Simulation summary

When the etch step (*N)2(*NH)Si(NH2) + FNO(g) → (*N)2(*NH)SiF + NH2(NO)(g) (FNO replacing NH2) on NH2/NH-terminated β-Si3N4(0001) (6.0 and 6.0 nm⁻², respectively) (1.50 nm² cell) is calculated with r²SCAN+rVV10, the zero-point correction to the activation barrier from the adsorbed state is 0.04 eV, the ZPE correction to ETS (referenced to separated reactants) is 0.08 eV, the ZPE correction to the adsorption energy before reaction is 0.04 eV and the ZPE correction to the reaction energy (separated reactants → separated products) is 0.03 eV.
We ran r²SCAN+rVV10 on the etch step (*F)2(*O)2(*OH)GaF → the surface without it + GaF3(g) (GaF3 leaving; once the site has reacted with 3 HF) on clean amorphous InGaZnO4 surface (1.16 nm² cell) (remark: one patch of a glass that a learned potential made; other bonds change too; the saddle covers only part of the step; the saddle may be that of another motion) and found that its change in zero-point energy from initial state to transition state is -0.03 eV.
When the reaction PH2* → PH* + H* (decomposition of an adsorbed fragment; the group's H moves to a surface Si atom that is two bonds from its site, and its P atom bonds to a surface Si atom that is two bonds from its site) at the two atoms of one dimer (Si-PH2 and Si-H) on otherwise uncovered silicon (001) surface with 2×1 periodicity (2.36 nm² cell) is calculated with r²SCAN+rVV10 (remark: a bare dimer is flat rather than buckled in some state), the change in activation barrier due to zero-point energy is -0.11 eV.
When the reaction SiHCl* → Si* + HCl(g) (elimination from an adsorbed fragment; the group's Cl leaves with one of its own H atoms) bridging neighbouring atoms of two dimers in one row (Ge and Ge) on otherwise H-covered Ge/Si(001)-(2×1) with 1 ML Ge (2.36 nm² cell) is calculated with r²SCAN+rVV10, the change in activation barrier due to zero-point energy is -0.09 eV and the change in the reaction energy on including ZPE, with the products fully separated is -0.07 eV.
When the reaction CH3* → CH2* + H* (decomposition of an adsorbed fragment; the group's H moves to a surface Si atom that is two bonds from its site) at two neighbouring top atoms (Si-CH3 and bare Si) on otherwise H-saturated 4H-SiC(0001) (0.98 nm² cell) is calculated with r²SCAN+rVV10, the change in activation barrier due to zero-point energy is -0.16 eV and the ΔZPE of reaction is -0.13 eV.
When the etch step *AlBr2 + *Br → AlBr3(g) (the Al is an adatom, and takes Br from the terrace) on RuAl(110) with 4.0 Br per nm² on its terrace (1.00 nm² cell) is calculated with r²SCAN+rVV10 (remark: r2SCAN+rVV10's magnetism here may be an artefact), the change in zero-point energy from initial state to transition state is 0.00 eV and the ZPE correction to the reaction energy with products fully separated is -0.02 eV.
We ran r²SCAN+rVV10 on the reaction NH2* + H* → NH3(g) (recombinative desorption) at two neighbouring top atoms (In-NH2 and Ga-H) on otherwise H-terminated GaN(0001) (H on three top atoms in four, 1.05 nm² cell) (remark: the surface rearranged as it relaxed) and found that its change in activation barrier due to zero-point energy is -0.11 eV and its change in the reaction energy on including ZPE, with the products fully separated is -0.03 eV.
When the reaction O-H* + SiH2(NHtBu)2 → O-SiH(NHtBu)2* + H2 (first ligand exchange) on low-cristobalite SiO2(101) carrying 4.9 single (Q³) SiOH groups per 100 Å² (1.63 nm² cell) is calculated with r²SCAN+rVV10, the zero-point energy correction to the activation barrier from the adsorbed state is -0.09 eV, the ZPE contribution to the barrier height measured from the separated reactants is -0.07 eV, the ZPE correction to the pre-reaction adsorption energy is 0.02 eV and the ZPE correction to the reaction energy from separated reactants to separated products is -0.20 eV.